gas-phase reaction cyclo[C(CH2CH3)CH2CH2CHCHCH] → cyclo[C(CH2)CH2CH2CHCHCH] + CH3 by a collision-limit estimate on r2SCAN-D4//PBE0-D3(BJ) with Lindemann falloff (remark: not checked against measurements) → upper bound on the rate constant as log10(k/s⁻¹), 300 °C, 100 Pa N2 -3.2
gas-phase dissociative electron attachment e⁻ + Sc(OMe)2 → Sc(OMe) + OCH3⁻ by ωB97M-V//ωB97X-D3(BJ) (remark: not checked against measurements) → thermodynamic threshold energy at 0 K 3.02 eV
reaction Ru(cod)(CO)3* + O* → Ru(cyclo[CCH2CH2CHCHCH2CH2CH])(CO)3* + OH* on Ru(0001), cod: 1,5-cyclooctadiene by harmonic transition-state theory on r2SCAN+rVV10//rev-vdW-DF2 (remark: the same calculation in rev-vdW-DF2 missed its lab check on barriers; a ligand is bound by another atom than usual; only an estimate, as no saddle converged) → log10(k_f/s⁻¹) at 200 °C, per site at unit coverages -6.3, log10(k_f/s⁻¹) at 300 °C, per site at unit coverages -2.7, log10(k_f/s⁻¹) at 400 °C, per site at unit coverages -0.1, 300 °C reverse rate constant per site at unit coverages, log10(k/s⁻¹) -2.5
amorphous In-Ga-Zn oxide (In:Ga:Zn = 1:1:2), O atom (bonded to 1 In, 1 Ga and 1 Zn; 3.30 Å from the defect) at an O vacancy holding one H (charge -1; as H on metal; the missing O was bonded to 1 In, 1 Ga and 2 Zn; nearest metals Zn at 2.1 Å, In at 2.3 Å, Zn at 2.3 Å, Ga at 2.5 Å and Ga at 3.4 Å) by r2SCAN (remark: such values missed their lab check; a learned potential made the glass; metals trap two of the electrons, and in HSE06 such forms are almost never as stable as charge +1; includes a lasting rearrangement of the glass) → ¹⁷O quadrupolar coupling constant C_Q -3.16 MHz, EFG asymmetry parameter η 0.82